Computed values

YAu₂Cd (Fm-3m, no. 225); r2SCAN meta-GGA; formation energy per atom -0.72 eV/atom
Hf₂H (P3m1, no. 156); rev-vdW-DF2; formation energy per atom -0.14 eV/atom
GaSeCl (P3m1, no. 156); HSE06+D3; formation energy per atom -0.99 eV/atom
Ca₂MgCd₃ (P6₃/mmc, no. 194); r2SCAN meta-GGA; formation energy per atom -0.33 eV/atom